{"compound": "tetragonal lithium germanide LiGe", "space_group": "#141", "method": "r2SCAN", "share of sunlight that a flat surface absorbs [%]": 37, "plasmonic quality −ε1/ε2 at 633 nm": 0.00, "reflectance at 633 nm [%]": 57, "transmittance of daylight through a film 10 nm thick [%]": 23, "contrast of the reflectance between polarisations at 633 nm [points]": 32, "ratio of the second-greatest to the greatest of the three principal plasma energies": 0.62}